Simulation summary

Task: estimate the r²SCAN+rVV10 result for the reaction Si-C + HCl → Si-Cl + H-C of one molecule with one Si-C bond in hybrid organosilica glass (SiCOH) with CH$_{2}$ substituted for one in four bridging oxygens (simulation cell Si$_{32}$C$_{16}$O$_{48}$H$_{32}$) (one typical bond, r = 1.86 Å, θ(Si–C–X) = 107°/110°/115°, nearest neighbors of attacked Si: 2 O and 2 C, of leaving C: 2 H and 2 Si) (remark: not checked against measurements; the glass is a bond-switching model).
Answer: reactant complex energy with respect to the isolated molecule and the empty glass 0.04 eV

Q: What does ωB97X-D3(BJ) give for the gas-phase abstraction Ir(acac)(cod) + H → Ir(CH3C(O)CHC(CH2)O)(cod) + H2 (acac: acetylacetonate, cod: 1,5-cyclooctadiene)?
A: The partial atomic charge (Hirshfeld) on Ir in product 1 is 0.20 e, the bond length d_H-H (new bond in product 2) is 0.76 Å and the Mayer BO (new H-H bond, product 2) is 1.00.

Task: estimate the GGA-PBEsol result for ferroelectric orthorhombic (Pca2_1) Hf$_{0.75}$Zr$_{0.25}$O$_{2}$ with 6.25% uncompensated oxygen vacancies (per O site) (zero external stress, one Hf$_{24}$Zr$_{8}$O$_{60}$ SQS supercell, one domain, index 1 for the long axis and 3 for the polar axis, pointing along P relative to fluorite) (remark: not checked against measurements).
Answer: piezoelectric coefficient e$_{33}$ -1.77 C/m², piezoelectric coefficient e$_{31}$ -1.12 C/m², piezoelectric coefficient e$_{32}$ -1.35 C/m², piezoelectric coefficient e$_{15}$ -0.10 C/m² and piezoelectric coefficient e$_{24}$ 0.67 C/m²

Q: What does LAK give for orthorhombic Mo$_{2}$Ni$_{6}$P$_{3}$ [Pmmn] (r2SCAN-relaxed structure, a < c < b)?
A: The ⟨v$_{F}$⟩ is 1.86 ×10⁵ m/s.